DFT results

| compound | symmetry | case | method | remark | net spin moment [Bohr magnetons per atom] |
|---|---|---|---|---|---|
| RhPd<sub>4</sub>Ni<sub>4</sub> | #139 | (100)-oriented surface, 7.9 Å film | HSE | doubtful: the cells may be in different spin or electronic states, so their differences needn't come from the stated change | 0.79 |